Calculated properties

Sr₂Bi₂O₇ in #74, +1% equibiaxial strain in (010)
functional: HSE06
calculated minimum direct energy gap: 1.803 eV
strain energy: 1.915 meV per atom
average in-plane stress (σxx + σyy)/2 (tensile > 0): 2.039 GPa

ZnHfBi in #129
functional: vdW-DF2
E_form: -0.11 eV per atom

K₃Lu₃Se₄S₂ in #12
functional: PET-MAD-S 1.6 (machine-learned potential)
incompressibility: 41 GPa

AsSeBr in #160
functional: SOGGA
remark: doubtful
⟨ε∞⟩: 11.59
orientationally averaged refractive index in the long-wavelength limit: 3.404

Y₂Se₃ in #166, with the lattice vectors of Sc₂Se₃
functional: r²SCAN+D3(BJ)
calculated band gap Eg: 1.48 eV

In2GaP2As in I-4m2, +3% biaxial strain in the (001) plane
functional: PBEsol
mean atomic volume: 25.0 Å3/atom

SnC in #136, uniaxial [001] strain of +0.5%
functional: r²SCAN+D3(BJ)-ATM
lowest optical phonon frequency at Γ (imaginary shown as negative): 47.79 cm-1

TiSiC2 in R3m
functional: HSE06
calculated minimum direct energy gap: 1.930 eV
harmonic mean of the directional hole effective masses: 0.733 mₑ
Hill shear modulus: 77.51 GPa
Young's modulus (Voigt–Reuss–Hill average): 205.9 GPa
C11: 370.6 GPa
C12: 117.3 GPa

Zn₇Se₂Te₅ in #12
functional: MACE-MPA-0 (machine-learned potential)
mean atomic volume: 26.5 Å3/atom

Sc₂Ga₂InN₅ in #71
functional: HSE06
average bond length from Ga to its 6 closest atoms: 2.199 Å

BaSe₂S in #113
functional: PBEsol
mean atomic volume: 26.4 Å3/atom

CdZnSSe in #115
functional: PET-OMat-S (machine-learned potential)
mean atomic volume: 24.8 Å3/atom

Ag₂O₃ in #43, uniaxial [001] strain of +3%, laterally clamped
functional: HSE06
remark: without LO-TO splitting
highest phonon wavenumber at q = 0 (without LO–TO splitting): 597 cm-1

Ca₄SSe₃ in #65, -2.4% equibiaxial strain in (001)
functional: PBEsol
strain energy: 10.39 meV per atom
average in-plane stress (σxx + σyy)/2 (tensile > 0): -2.931 GPa

Ba₃In₂As₄ in #12
functional: r2SCAN
remark: without LO-TO splitting
highest phonon wavenumber at q = 0 (without LO–TO splitting): 201 cm-1

D022 WNi₃, external pressure of 5 GPa
functional: WC
mean atomic volume: 11.4 Å3/atom

AgCdCl₃ in #12
functional: PBEsol+D3(BJ)
mean atomic volume: 22.7 Å3/atom

Hf₆TeSe₃ in #38, with the lattice vectors of Ti₆TeSe₃
functional: r²SCAN+rVV10
average nearest-neighbor distance ⟨dNN⟩: 2.699 Å
mean distance between the Hf site and its first-shell neighbors: 3.019 Å

B3As2Sb in I-4m2, at 2.5 GPa
functional: HSE06
calculated minimum direct energy gap: 1.542 eV

chalcopyrite ZnSnN2 in I-42d, +0.5% biaxial strain in the (001) plane
functional: M06-SX
calculated band gap Eg: 1.60 eV

Sn₅SiO₁₂ in #8
functional: r2SCAN
maximum zone-centre vibrational frequency of the computational cell: 1073 cm-1

CdZnSi₂Sb₂P₂ in #5
functional: SCAN+rVV10
mean atomic volume: 23.8 Å3/atom

NaCs₄NBr₂ in #166
functional: PBEsol
E_form: -0.59 eV per atom

BaHOBr in #186
functional: SG4
calculated minimum direct energy gap: 4.610 eV

BaZrSb2O8 in P-3m1
functional: HSE06+BSE
exciton binding energy (lowest direct state): 1.281 eV
lowest optically allowed excitonic transition energy: 3.182 eV
BSE refractive index at 589 nm: 1.947

LaLuNiCu in Amm2
functional: LDA
mean atomic volume: 19.9 Å3/atom

TiAu₄ in #87, uniaxial [100] strain of +1.5%
functional: LDA
N(E) within ~0.2 eV of EF: 0.659 states/eV per atom

Mo₂Si in #129
functional: r²SCAN+SOC
N(E) within ~0.2 eV of EF: 0.681 states/eV per atom

IF3 in Cmc21, at 4 GPa
functional: rVV10
lowest optical phonon frequency at Γ (imaginary shown as negative): 45.31 cm-1

Zr₂VFe₃ in #166, external pressure of 16 GPa
functional: LDA
remark: doubtful: it relaxed to a cell whose proportions differ from the given one's by over 8%
magnetic moment per atom: 0.05 μB per atom

CuHg₂GaTeS₃ in #1
functional: PET-OMat-S (machine-learned potential)
transverse sound velocity vt of the polycrystalline aggregate: 1.832 km s⁻¹
Debye temperature (elastic): 209.3 K

MoPtAl₂ in #123, with the lattice vectors of MoCuAl₂
functional: r2SCAN
remark: doubtful: differences from other cells or methods may come from unequal k-meshes, smearings or other settings; without LO-TO splitting
highest phonon wavenumber at q = 0 (without LO–TO splitting): 384 cm-1